oxygen on the arsenic site near the Al2O3/In0.5Ga0.5As(001) interface (As-terminated In0.5Ga0.5As), 4.4 Å into the In0.5Ga0.5As from interface 1, the upper As-terminated (001) face of In0.5Ga0.5As against Al2O3, at a site bonded to 2 Ga + 2 In by HISS (remark: one site in one model; includes a wider rearrangement of the stack; the same calculation in HSE06 missed its lab check) → Hubbard U of the defect level, U_eff, with q = 0 as the middle charge state -0.39 eV
O_i at the SiO2/GaN interface for both polarities of GaN, 0.8 Å into the amorphous SiO2 from interface 1, the Ga face, (0001), of GaN against SiO2, bonded to 2 Ga + 1 Si at charge +1, bonded to 1 Ga + 1 Si at charge -2 by HSE06 (remark: one site in one model; the defect moves or rebonds away from this site; this method missed its lab check) → Hubbard U of the defect level, U_eff, with q = 0 as the middle charge state 1.75 eV, Hubbard U of the defect level, U_eff, with q = -1 as the middle charge state -0.27 eV